Simulation summary

CsCrSb2S7 (C2), magnetic configuration: parallel; r2SCAN meta-GGA (remark: doubtful: the cell isn't fully relaxed); volume: 30 Å³/atom
Pb2Hg2STe3 (P3m1); GGA-PBEsol; calculated band gap: 0.0 eV